Calculations on SiI3N(CH3)2 adsorbed on Si-terminated Mo3Si(110) with r²SCAN+rVV10//rev-vdW-DF2 (remark: the same calculation in rev-vdW-DF2 missed its lab check; an adsorbate has partly split) yield an adsorption energy ΔE_ads (exothermic negative) of -1.40 eV and a formation energy, gas references CH4, NH3, SiH4, HI and H2 of -1.93 eV.
With optB88-vdW//rev-vdW-DF2, we obtain for the reaction BH2OH* → BH2* + OH* on Ru(0001) (remark: not checked against measurements) an energy change of the surface reaction, each species adsorbed on its own of 0.73 eV.
With PBE0-D3(BJ), we obtain for the gas-phase reaction Rh(EtCp)(CO)2 + NH3 → Rh(NH2)(CO)2 + EtCpH (remark: not checked against measurements; the saddle lies below the separated products; the barrier from the reactants' complex may be much higher) a ΔH‡ (298 K), one step, relative to separated reactants of 116.0 kJ/mol and an entropic term ΔS‡ of the one-step barrier at 298 K and 1 bar, measured from separated reactants of -153 J/(mol K).
With PBE0-D3(BJ), we obtain for the gas-phase reaction BH2F → BH2 + F (remark: not checked against measurements) a reaction enthalpy for bond cleavage at 298 K of 691.9 kJ/mol and a ΔS of reaction at T = 298 K and p = 1 bar of 130 J/(mol K).
With hybrid DFT (HSE06), we obtain for Chevrel-phase Mo6NaSe8 (crystal structure from r2SCAN) an average Fermi velocity of 2.23 ×10⁵ m/s.
Calculations on the reaction O-H* + MoO2Cl2 → O-MoO2Cl* + HCl at a full inhibitor layer of butanethiol (bound by BuSH + OH* → C4H9S* + H2O; 3.1 per nm²) on a-Ta2O5 with a surface OH coverage of 4.7 per nm² (lateral cell area 1.27 nm², under 10 Pa of gas) with transition-state theory on r²SCAN+rVV10 (remark: not checked against measurements; one patch of a glass that a learned potential made; the slab has a lower form; with estimated vibrations) yield a log10 of the pre-exponential factor for the reaction from the adsorbed state in s⁻¹ at 400 °C of 13.2 and a base-10 logarithm of the unimolecular rate constant from the adsorbed state in s⁻¹ at 400 °C of 6.0.
Calculations on one Co atom on free-standing pristine monolayer 1H-WSe2 (where it lands, in a periodic sheet of 81 atoms) with HSE06+rVV10 on r²SCAN+rVV10 geometries yield a highest occupied molecular orbital (HOMO) energy with respect to the vacuum on the atom's side of the sheet of -4.51 eV and a LUMO energy relative to the vacuum level on the atom's side of -3.38 eV.
With ωB97M-V/SMD//B3LYP-D4, we obtain for water-induced Si–O bond scission in aqueous Si(OH)2F-OSi(OH)3 (a molecular model of SiO2) (3 additional explicit water molecules, pure water, associative mechanism) (remark: this method missed its lab check) a G(product complex) − G(separated reactants) at 25 °C of 16.6 kJ/mol.
With r²SCAN+rVV10, we obtain for RuO4 on Cl-terminated Si0.5Ge0.5(100)-(2×1), with one Cl per dimer atom (adsorbed as the whole molecule, 0.82 per square nanometre) (remark: one random arrangement of the alloy; at best metastable, as a reacted form is lower in r2SCAN+rVV10; a bond of the surface opens) a shortest adsorbate–surface O–Si distance of 1.68 Å and a largest Ru-O bond length change upon adsorption of 0.230 Å.
With LAK, we obtain for In4Rb (I4/mmm) (crystal structure from r2SCAN) a Sharvin conductance per unit area through the (001) plane of 0.172 ×10¹⁵ S/m², a Sharvin conductance per unit area through the (100) plane of 0.401 ×10¹⁵ S/m², a Sharvin conductance per unit area through the (110) plane of 0.374 ×10¹⁵ S/m², a Sharvin conductance per unit area through the (101) plane of 0.381 ×10¹⁵ S/m² and a Sharvin conductance per unit area through the (111) plane of 0.363 ×10¹⁵ S/m².
Calculations on an O atom (neighbours Zn at 1.92 Å (which has 3 O), Zn at 2.05 Å (4 O), Zn at 2.06 Å (4 O), In at 2.18 Å (5 O); 2.78 Å from the defect) at an O vacancy (charge +2; the missing O was bonded to 4 Zn; nearest metals Zn at 2.4 Å, Zn at 2.5 Å, Zn at 2.5 Å, Zn at 2.6 Å and Zn at 2.8 Å) in amorphous In-Zn oxide (In:Zn = 1:3) with LAK with a full core hole on r²SCAN geometries (remark: such values missed their lab check; a learned potential made the glass) yield an E_onset(with defect) − E_onset(without defect) for the same atom's O K-edge absorption of 0.09 eV and an E_centroid(with defect) − E_centroid(without defect) for the same atom's O K-edge absorption of -0.15 eV.
With HSE06 on r²SCAN geometries, we obtain for an O atom (bonded to 3 Ga; 2.83 Å from the defect) at interstitial H (charge +1; as a hydroxyl; nearest metals Ga at 2.4 Å, Zn at 2.5 Å, Ga at 2.7 Å, Ga at 2.8 Å and Zn at 2.8 Å) in non-crystalline Ga-Zn oxide of metal composition Ga:Zn = 2:1 (remark: such values missed their lab check; a learned potential made the glass) an electric quadrupole coupling constant C_Q of the O-17 nucleus of 4.69 MHz.
With RPBE ΔSCF on r²SCAN+rVV10 geometries, we obtain for a C atom (in C2H5; bonded to 2 H and C, and to Rh of the surface) of the adsorbed product of the step ZnEt2 → ZnEt* + Et* on pristine Rh(111) (θ = 1.01 nm⁻²) (remark: not checked against measurements; the product may have lower forms) a C 1s core-level shift vs. C bonded to 3 H and C in gaseous DEZ (adsorbate-free surface work function added) of -2.35 eV.
With r²SCAN ΔSCF, we obtain for Mg on Si's site next to P on Si's site in α-quartz SiO2 (P3221) (charge -1, atom: Mg with 4 O at 1.86 to 1.97 Å, part of the defect) (remark: such values missed their lab check, which had only other elements; the frozen core may make Mg's shifts 10 to 20% too large) a Mg 2p core-level shift with respect to Mg_Si in the -2 charge state of 1.29 eV, a Mg 2p initial-state CLS vs. Mg_Si (q = -2) of 1.25 eV and a final-state contribution to the Mg 2p core-level shift relative to Mg on the Si site in charge state -2 of 0.04 eV.
With r²SCAN ΔSCF on r²SCAN+rVV10 geometries, we obtain for a C atom (bonded to H and 2 C, and to Ir of the surface) of intact adsorbed MgCp2 on p(2×2)-O/Ir(111) (0.25 ML, fcc hollow) (θ = 0.98 nm⁻²) (remark: not checked against measurements; partly dissociated, with a bond stretched by over 18%) a core-level C 1s binding-energy shift (relative to C bonded to H, 2 C and Mg in gaseous MgCp2, after adding the adsorbate-free surface's work function) of -0.57 eV, an initial-state part of the C 1s shift (relative to C bonded to H, 2 C and Mg in gaseous MgCp2, after adding the adsorbate-free surface's work function) of 1.90 eV and a final-state (screening) part of the C 1s shift (relative to C bonded to H, 2 C and Mg in gaseous MgCp2, after adding the adsorbate-free surface's work function) of -2.47 eV.
With r²SCAN with HSE06 band edges, we obtain for a substitutional Cr impurity at the Li site in ferroelectric lithium niobate (remark: a further charge may be stable; this method missed its lab check) a highest stable charge state of 5 e and a q_min (lowest stable charge state) of 0.00 e.
With r²SCAN + T-matrix and Boltzmann transport, we obtain for a substitutional Co impurity at the Al site in zinc blende aluminum arsenide (F-43m) (1 × 10^20 defects per cm^3, each with charge -1 and 3 unpaired electrons, no phonon scattering by free carriers) (remark: this method missed its lab check on dopants that give free carriers; leaves out scattering by the defect's spin or reorientation) a phonon thermal conductivity at 300 K with the defect's mass mismatch but unchanged force constants of 72.4 W/m·K.
Calculations on an O atom (neighbours Zn at 1.85 Å (which has 4 O), Zn at 1.98 Å (4 O), Zn at 2.00 Å (4 O), In at 2.26 Å (6 O); 2.45 Å from the defect) at interstitial H (charge 0; as H on metal; nearest metals Zn at 1.8 Å, Zn at 2.4 Å, Ga at 2.4 Å, In at 2.5 Å and In at 2.9 Å) in amorphous InGaZnO4 with DFT (r2SCAN) (remark: a learned potential made the glass; this form is never the stable one in HSE06) yield a ¹⁷O a_iso of -26.0 MHz, a smallest-magnitude ¹⁷O A-tensor principal component of -10.1 MHz, a principal value of A(¹⁷O) with the second-largest magnitude of -10.1 MHz and a largest-magnitude principal value of the ¹⁷O hyperfine tensor of -57.6 MHz.
With transition-state theory on optB88-vdW//r²SCAN+rVV10, we obtain for the reaction MoCl5 → MoCl4* + Cl* at a full inhibitor layer of p-toluidine (bound by toluidine → C7H8N* + ½ H2; 2.0 per nm²) on bare W(110) (1.48 nm² cell, gas at 10 Pa) (remark: not checked against measurements; each molecule is taken to wait as the bound ion; the adsorbed precursor is ionized, so this holds only at about one per cell; the inhibitors move aside, over an unknown barrier; with estimated vibrations) an Arrhenius Ea of the reaction from the adsorbed state at 400 °C of 3.07 eV, a base-10 logarithm of the unimolecular rate constant from the adsorbed state in s⁻¹ at 400 °C of -11.6 and a log₁₀ of the forward reaction rate per surface site (s⁻¹) at 400 °C, back reaction ignored of -11.6.
With r²SCAN+rVV10, we obtain for one Pb atom on free-standing graphene with a divacancy rebuilt as three pentagons and three heptagons (at the transition state for passing through) a vertical distance from the sheet midplane of 0.06 Å, a QTAIM charge of Pb of 1.23 e, a local magnetic moment on the Pb atom from Hirshfeld partitioning of 0.00 μ_B, a total magnetic moment of 0 μ_B, a nearest-neighbour Pb–C distance of 2.00 Å and a ΔE_def(sheet) of 9.55 eV.
Calculations on splitting of cyclo[CH(SiH)CHCHCHCH]* into cyclopentadienyl* and SiH* on C54-type TiSi2(111) with Si termination with r²SCAN+rVV10//rev-vdW-DF2 (remark: the same calculation in rev-vdW-DF2 missed its lab check) yield a transition-state energy relative to the adsorbed reactant of 0.64 eV.
With a mean-field microkinetic model on RPBE//rev-vdW-DF2 (worse than guessing on published processes), we obtain for thermal ALD of Mo on Mo(110) from Mo(C6H6)2, then O2, then CH3OH (doses: 10 Pa for 2 s then 100 Pa for 10 s then 100 Pa for 10 s, with 5 s purges) (remark: this model missed its lab check; the model has no sink for the precursor's carbon, so any that stays limits growth; saturation is unsure, as dense layers rebuild the surface; self-limited growth; the precursor alone deposits more if its residues can form a compound; growth that counts as self-limited may still rise with the dose) a net Mo loading per cycle at T = 300 °C of 28 atoms/nm² and a net Mo loading per cycle at T = 400 °C of 23 atoms/nm².
Calculations on the intrinsic-type stacking fault on the (111) plane of copper (Fm-3m) (in-plane biaxial strain of +2% (positive = tensile)) with DFT (r2SCAN) (remark: rough) yield a normal displacement across the fault (positive for expansion) of 0.01 Å.
With LDA + Kubo-Greenwood on PBEsol geometries, we obtain for randomly distributed substitutional Si on W sites in tungsten disilicide (I4/mmm) (c = 12.2/100 per lattice site, or 37% relative to W sites only, static ions, directional average) (remark: not checked against measurements; the host has few or slow carriers, so it may be off severalfold; the lattice partly rebuilt itself on relaxing) a residual electrical resistivity of 176 μΩ-cm and a concentration-normalised residual resistivity of the defects of 14 μΩ cm per % of sites.
With RPBE//r²SCAN+rVV10, we obtain for the reaction GaCl3(g) → GaCl2* + Cl* (dissociative adsorption; the two halves go to opposite ends of two neighbouring dimers) at whichever two nearby dimer atoms give the lowest path (bare Ge and bare Ge) on clean Ge(001)-(2×1) (in-plane supercell area 2.56 nm²) (remark: r2SCAN+rVV10 missed its lab check on barriers; a higher saddle may lie on the way; a lower path may exist) an energy barrier measured from the adsorbed state of 0.50 eV and an apparent barrier referenced to separated reactants of -0.67 eV.
Calculations on interstitial oxygen in amorphous indium gallium oxide (In:Ga = 1:5) (at a site where it rests at charge 0 as a peroxide ion, with O bonded to Ga at 1.88 Å, In at 2.13 Å, and O bonded to Ga at 1.96 Å, Ga at 1.98 Å, Fermi level at the conduction band minimum, against ½O2) with DD-PBE0 (remark: a learned potential made the glass; not checked against measurements, and a related check on crystals missed; one site in one model) yield a formation energy in charge state 0 of 0.95 eV and a formation energy in charge state -2 of -2.64 eV.
Calculations on acac adsorbed on Sc/Si-terminated ScSi(010) (axes c < a < b) (acac: acetylacetonate) with r²SCAN+rVV10//rev-vdW-DF2 (remark: the same calculation in rev-vdW-DF2 missed its lab check; the program warned about an electronic state) yield an E_form (ref. CH4(g), H2O(g), H2(g)) of 2.74 eV.
With DFT (r2SCAN), we obtain for an N vacancy near the interface of Si3N4 on the polar faces of GaN (3.3 Å into the GaN from interface 2, the N face, (000-1), of GaN against Si3N4, total charge +2, reaction: H in the N vacancy → the vacancy + H on a nearby anion) (remark: one path at one site in one model; not checked against measurements) a ΔE_rxn of -0.58 eV.
Calculations on a substitutional Sb impurity at the B site in c-boron nitride (q = +1, spin S = 1/2) with DFT (r2SCAN) yield a Sb self-force constant along the softest principal axis of 37.4 eV/Å², an intermediate principal on-site spring constant k_mid of antimony of 51.7 eV/Å² and an on-site IFC of Sb (stiffest axis) of 51.7 eV/Å².
Calculations on a substitutional P impurity at the N site in β-silicon nitride (at the N site with 3 Si neighbors (average distance 1.73 Å), spin moment 0 μB in the +2 charge state and 1 μB in the +1 charge state) with HISS (remark: one charge is never the lowest (negative U); this method missed its lab check) yield an ε(+2/+1) − Ev of 2.10 eV and an Ec − ε(+2/+1) of 4.52 eV.
Calculations on the gas-phase reaction Zr(MeCp)Et3 → Zr(MeCp)HEt2 + C2H4 with ωB97M-V yield a magnitude of the imaginary frequency at the transition state of 222 cm^-1, a TS C-H bond distance (cleaving bond) of 1.895 Å, a TS Zr-C bond distance (cleaving bond) of 2.577 Å and a r‡(Zr···H), forming of 1.896 Å.
Calculations on the band of the Al-N stretch of N bonded to Al and two C (mixed with the motion of the slab's own bonds; one mode per cell) at the reacting site after the step SiMe3(NMe2) → SiMe3* + NMe2* on bare AlN(10-10) (0.9 nm² per periodic cell) with r²SCAN+rVV10 (remark: the product may have lower forms) yield an ω_harm of 633 cm^-1 and a harmonic frequency with H replaced by D of 594 cm^-1.